Computed values

Within DFT (PBEsol), HfCoGe in Pnma (+1.5% (010) biaxial strain) is found to have a density of states within about 0.4 eV of the Fermi level of 0.695 states/eV per atom, an energy relative to the unstrained cell of 5.263 meV/atom and a mean in-plane stress, positive in tension of 3.827 GPa.